First-principles data

With r2SCAN ΔSCF, we obtain for an In atom (with a share of the trapped electrons; neighbours O at 2.14, 2.20, 2.20, 2.28 and 2.30 Å; nearest metal In at 3.14 Å; 2.22 Å from the defect) at an O vacancy (charge 0; the missing O was bonded to 4 In; nearest metals In at 2.0 Å, In at 2.2 Å, In at 2.5 Å, In at 2.5 Å and In at 3.4 Å) in amorphous In2O3 (remark: not checked against measurements; a learned potential made the glass; it may ionize in a larger cell) a ΔEB(In 3d) with respect to the pristine-film In average of -0.48 eV.

Calculations on S on Sb's site at the Sb core of the 30° Shockley partial in GaSb (space group F-43m) (Burgers vector 1/6⟨112⟩, line along ⟨110⟩, glide plane (111), core structure: glide set, with its core atoms paired along the line, one defect per 17.3 Å of line) with r2SCAN yield a shortest interatomic distance from S in the bulk crystal (charge state +1) of 2.54 Å and a Lowdin charge of S, bulk defect in charge state +1 of -0.11 e.

Calculations on an isolated Mo adatom on Ta(110) whose top layer contains Ge at a fraction of 1/4 with r2SCAN+rVV10 (remark: not checked against measurements; the adatom is metastable, as it's lower once it enters or rearranges the surface; it may sink or react before it hops; the clean slab's structure differs between functionals; the added element's arrangement is assumed) yield a barrier for replacement of a surface-layer atom by the adatom (exchange process) of 0.699 eV.

With rev-vdW-DF2, we obtain for the band of the N-C stretch of CH2 bonded to C and N (mixed with the N-C stretch of CH3 bonded to N; 2 modes per cell) at the reacting site after the step N-H* + Hf(NEtMe)4 → N-Hf(NEtMe)3* + HNEtMe on AlN(10-10) slab with a single H adsorbed on every top-layer N and a single NH2 on every top-layer Al (cell area 0.9 nm²) (remark: not checked against measurements; the product may have lower forms) an IR intensity per cell with the field normal to the surface of 17 km/mol.

Calculations on an ordered monolayer of the thiol C8H18S (R-SH → RS* + ½ H2, R = octyl) on clean ZrN(100) (3.82 × 10¹⁴ molecules/cm², 2 per cell) with rev-vdW-DF2 (remark: this kind of calculation missed its lab check; such tilts were far too large) yield an average chain tilt angle with respect to the surface normal of 49.5 °.

With harmonic transition-state theory on RPBE//rev-vdW-DF2, we obtain for the reaction Ru(C2H5)Cp(CO)2* → Ru(CH3CH)Cp(CO)2* + H* on Ru(10-15) precovered with 1.8 (Cp) per nm² (surface cell area 1.69 nm²) (remark: the barrier may be far too high, as the path may not begin at the reactant's lowest pose; may be too fast, as any rise to the separated fragments isn't counted) a log10 of the rate constant of the forward reaction in s⁻¹ at 200 °C of 9.8, a log10 of the rate constant of the forward reaction in s⁻¹ at 300 °C of 10.2, a log10 of the rate constant of the forward reaction in s⁻¹ at 400 °C of 10.5 and a log₁₀ of the reaction probability per gas-surface collision at 300 °C, without blocking by the layer of -4.2.

With BEEF-vdW on rescaled rev-vdW-DF2 geometries, we obtain for Ni on one N site 2.1 Å below the TiN(100) surface (remark: the same calculation in rev-vdW-DF2 missed its lab check on pure metals) a substitution energy (Ni taken from ferromagnetic solid Ni, N returned to gaseous NH3 minus 3/2 H2) of 4.36 eV and a segregation energy ΔE_seg referenced to a like site 4.3 Å beneath the surface (negative values favour this site) of 0.06 eV.

Calculations on a Ga atom (bonded to 4 O; 2.70 Å from the defect) at an O vacancy (charge +2; the missing O was bonded to 4 Ga; nearest metals Ga at 2.1 Å, Ga at 2.3 Å, Ga at 2.4 Å, Ga at 2.7 Å and Ga at 3.1 Å) in non-crystalline In-Ga oxide of metal composition In:Ga = 1:5 with LAK on r2SCAN geometries (remark: such values missed their lab check; a learned potential made the glass; includes a lasting rearrangement of the glass) yield a ⁷¹Ga NMR quadrupolar coupling parameter C_Q of -15.0 MHz.